First-principles data

vdW-DF3-opt2 run on monoclinic Zn3Si2GeP6 in C2 finished: mixing enthalpy with respect to P-4m2 ZnGeP2 and P-4m2 ZnSiP2 = 0.031 meV per atom